SnBa3S4 (Pmm2, No. 25), at 8 GPa by PBEsol → calculated band gap 0.96 eV
MgBa3O (Pm-3m, No. 221), +1% biaxial strain in the (001) plane by SCAN → volume 34.8 Å³/atom